First-principles data

| crystal | space group | case | functional | remark | result |
|---|---|---|---|---|---|
| zinc blende AlN doped with 8.33% Sb on the cation sites | - | 0 GPa, Al44Sb4N48 quasirandom supercell, single configuration | GGA-PBEsol | not checked against measurements | energy relative to the wurtzite phase 30.6 meV per formula unit |
| a-In–Ga–Zn–O with cation ratio In:Ga:Zn = 1:3:2 | - | Zn atom (bonded to 4 O; 3.60 Å from the defect) at an O vacancy (charge 0; the missing O was bonded to 2 Ga and 2 Zn; nearest metals Zn at 1.5 Å, Ga at 1.5 Å, Zn at 2.3 Å, Ga at 2.3 Å and Ga at 3.5 Å) | LAK on r2SCAN geometries | such values missed their lab check; a learned potential made the glass; the sign means little, as η is near 1 | ⁶⁷Zn quadrupole coupling C_Q (eQV_zz/h) 18.7 MHz |
| monoclinic hafnium(IV) oxide | P21/c | Ca_Hf–V_O, charge-state-specific ground-state geometry | r²SCAN | not checked against measurements | relaxation volume of the defect with charge 0 5.6 Å³; dE_f/dε for biaxial strain in the (001) plane, tension positive, q = 0 -93 meV/%; dE_f/dε (uniaxial stress ∥ [100], tensile ε > 0, q = 0) -40 meV/% |
| amorphous In-Ga-O with In:Ga = 1:2 | - | Ga atom (bonded to 4 O; 3.09 Å from the defect) at interstitial H (charge +1; as a hydroxyl; nearest metals Ga at 2.4 Å, In at 2.6 Å, Ga at 3.1 Å, Ga at 3.2 Å and In at 3.2 Å) | r²SCAN | such values missed their lab check; a learned potential made the glass; includes a lasting rearrangement of the glass | gallium-71 quadrupolar coupling C_Q -24.6 MHz; electric field gradient asymmetry parameter 0.80 |
| clean Al(111) | - | O atom (in CO; bonded to C) of the adsorbed product of the step W(CO)6 → W(CO)5* + CO*, adsorption density 0.91 nm⁻² | r2SCAN ΔSCF on r2SCAN+rVV10 geometries | its lab check passed, but had no case like this; the product may have lower forms | EB(O 1s) (EF = 0, calibrated to one experimental line) 532.68 eV |
| Pd2Al3 | P-3m1 | freestanding (0001) thin film (t = 0.52 nm), 5-atomic-layer slab, both surfaces Al-terminated, unrelaxed spacing of 1.02 Å to the subsurface Pd layer, T = 300 K, transport along [1-100] | r²SCAN | not checked against measurements | ballistic-limit G/W (chemical potential shift Δμ = -0.2 eV) 5.51 G₀/nm; ballistic-limit G/W (chemical potential shift Δμ = -0.1 eV) 5.22 G₀/nm; ballistic-limit G/W (chemical potential shift Δμ = +0.1 eV) 4.03 G₀/nm; ballistic-limit G/W (chemical potential shift Δμ = +0.2 eV) 3.47 G₀/nm |
| N2O* → N2* + O* on Mo(110) precovered with 10.7 CO/nm² | - | slab cell with a surface area of 1.12 nm² | rev-vdW-DF2 | not checked against measurements; an adsorbed state may be short-lived; the layer rearranges into a higher form than its reference, and a lower one may exist | ΔE_rxn (species adsorbed separately) -2.59 eV |
| h-boron nitride | P63/mmc | Si_B–V_B, at the measured lattice, charge -1, spin 1/2, about C1 symmetry, nucleus: N with 2 B at 1.39 Å, 2.61 Å from the atom with the most spin | HSE | - | isotropic ¹⁴N hfcc 71.0 MHz; ¹⁴N anisotropic hyperfine constant b (A∥ = a + 2b) 12.9 MHz; ¹⁴N quadrupole coupling constant e²qQ/h 1.12 MHz; asymmetry parameter η 0.68; Voronoi spin population of the atom 0.260 electrons; net s-electron spin within the atom's projector augmented-wave sphere 0.027 electrons |
| alpha-Al2O3 | R-3c | C on Al's site, charge -1, no free-carrier scattering, 1e20 defects/cm³ | r2SCAN + T-matrix and Boltzmann transport | this method missed its lab check on dopants that give free carriers; the defect's scattering is probably a little low | average phonon-defect scattering rate at 2 THz due to force-constant changes only 0.87 ns⁻¹; average phonon-defect scattering rate at 3 THz due to force-constant changes only 5.0 ns⁻¹; average phonon-defect scattering rate at 4 THz due to force-constant changes only 23 ns⁻¹; average phonon-defect scattering rate at 6 THz due to force-constant changes only 230 ns⁻¹; average phonon-defect scattering rate at 8 THz due to force-constant changes only 170 ns⁻¹; average phonon-defect scattering rate at 12 THz due to force-constant changes only 190 ns⁻¹ |
| hexagonal gallium mononitride | - | B_Ga–Ca_Ga, charge 0, Cs symmetry, local vibrational mode: the 6th highest of 9, mostly of atoms other than the defect's B, in a phonon gap | r²SCAN | - | mode kinetic energy fraction on N at 1.54 Å from the defect B atom (higher value of 2 such neighbors) 0.50; mode kinetic energy fraction on N at 1.44 Å from the defect's B 0.19; fraction of the mode's kinetic energy on an N atom 1.54 Å from the defect's B (smaller fraction of 2 such atoms) 0.13; mode KE fraction on one nearby Ca 0.03 |
| InN (P63mc) with Si on 6.25% of the In sites (2.0×10²¹ cm⁻³) | - | periodic array of neutral dopants, at the undoped r2SCAN lattice, no spin-orbit coupling | r²SCAN | not checked against measurements | doping shift ΔEv of the lowest-energy component of the split VB edge -0.592 eV; spectral weight carried by the lowest component of the split valence band maximum 8 %; change in energy with doping of the next-to-lowest level arising from valence band edge splitting -0.037 eV; Bloch spectral weight of the second level of the split VBM in order of increasing energy 77 % |
| A-type lanthanum sesquioxide | - | Ni_La defect, charge -1, spin 1, about C3v symmetry, nucleus: Ni with 4 O at 2.00 to 2.03 Å, part of the defect and with the most spin | PBEsol on HSE06 geometries | transition-metal guests' couplings missed their lab check; much of the isotropic part may be the PAW potential's error; the orbital term is left out, and may be large | isotropic component of the nickel-61 hyperfine tensor 31.2 MHz |